Simulation summary

r²SCAN+rVV10 run on amorphous HfSiO4, reaction Hf-O + H2S → Hf-SH + H-O of one molecule with one Hf-O bond, at one 2.09 Å bond picked for a low transition state, with the attacked Hf bonded to 6 O, and the leaving O to 3 Hf at angles of 97° and 151° to the bond, in the product (remark: a learned potential made the glass; other bonds change too; the attacked bond doesn't fully break) finished: Bader charge of the attacked Hf = 2.55 e, Bader charge of the leaving O = -1.33 e, Bader charge of the molecule's S = -0.58 e, Bader charge of the transferred H = 0.58 e
r²SCAN+rVV10 run on amorphous HfAl2O5, reaction Hf-O + H2 → Hf-H + H-O of one molecule with one Hf-O bond, at one 1.93 Å bond picked for a low transition state, with the attacked Hf bonded to 7 O, and the leaving O to 2 Hf at an angle of 150° to the bond, in the product (remark: a learned potential made the glass; the attacked bond doesn't fully break) finished: Bader charge of the attacked Hf = 2.52 e, Bader charge of the leaving O = -1.34 e, Bader charge of the molecule's attacking H = -0.51 e, Bader charge of the transferred H = 0.66 e